crystal  symmetry  measured  functional  remark  calculated VBM–CBM gap [eV]
BiInTeSe2  P63mc  -  HSE06+D3  -  0.66
CaGaSnN<sub>3</sub>  R3m  -  DD-RSH-CAM with spin-orbit coupling  -  2.93
Ca<sub>2</sub>NBr  R-3m  -  GW (G₀W₀@r²SCAN)  -  4.12
Sc2WO6  P-31m  -  r2SCAN meta-GGA  -  2.81
Sc<sub>2</sub>TaAlC<sub>2</sub>  P6<sub>3</sub>/mmc  -  DFT (PBEsol)  -  0.00
Ba<sub>3</sub>PbS<sub>4</sub>  Pm-3m  -  DD-r²SCANH with spin-orbit coupling  -  1.47
BaMg<sub>2</sub>P<sub>2</sub>  P-3m1  -  HSE06 hybrid DFT  -  1.79
NbSbO4  Cc  NbSbO4 (Pna21): band gap = 3.12 eV (powder)  HSE06 hybrid DFT  -  3.55
Sr<sub>3</sub>CuZnSb<sub>3</sub>  R3  -  DFT (PBE)  -  0.00
KZnBN<sub>2</sub>  P4/mmm  -  HSE06 hybrid DFT  -  2.97
La<sub>2</sub>Cd<sub>3</sub>Sn  P3m1  -  DFT (PBEsol)  -  0.00
InGa2S3  Cm  -  HSE06 hybrid DFT  -  2.63
TeBr2  Cmcm  -  HSE06 hybrid DFT  -  0.86
Ho<sub>9</sub>Ti<sub>6</sub>TaO<sub>28</sub>  R-3m  -  HSE06 hybrid DFT  4f levels left out  4.54
Ba2ThSnO6  R-3  -  DD-r²SCANH with spin-orbit coupling  -  6.54
Ti2GaH  I4/mcm  -  r²SCAN+rVV10  -  0.00
AgYTe<sub>2</sub>  P3m1  -  HSE06 hybrid DFT  -  1.72
GaSi<sub>2</sub>N<sub>2</sub>  P-3m1  -  r²SCAN+rVV10  -  0.00
Ti3RhH  P42/mmc  -  r²SCAN+rVV10  -  0.00
KLaHg<sub>2</sub>Se<sub>4</sub>  P-3m1  -  DD-r²SCANH with spin-orbit coupling  -  1.13
Ge<sub>23</sub>Si<sub>4</sub>  Fd-3m  -  HSE06 hybrid DFT  -  1.02
LiHg2TaF8  P-1  -  HSE06 hybrid DFT  -  4.66
CaPb2P2  P63/mmc  -  HSE06 hybrid DFT  -  0.53
SrGeSeS  Cmc2<sub>1</sub>  -  r²SCAN+rVV10  -  1.59